Calculated properties

gallium mononitride, complex formed by a S-for-N substitution and the F interstitial (S_{N}–F_{i}), charge 0, Cs symmetry, local vibrational mode: the 6th highest of 7, in a phonon gap | DFT (r2SCAN) | share of the mode's kinetic energy (on the defect's F) 0.32 | share of the mode's kinetic energy (on an S 2.35 Å from the defect's F) 0.24 | share of the mode's kinetic energy (on a Ga 2.06 Å from the defect's F) 0.12 | share of the mode's kinetic energy (on a Ga 1.98 Å from the defect's F, the higher in share of 2 such) 0.06 | share of the mode's kinetic energy (on a Ga 1.98 Å from the defect's F, the lower in share of 2 such) 0.06 | angle of the motion from the c axis (for the defect's F) 19 degrees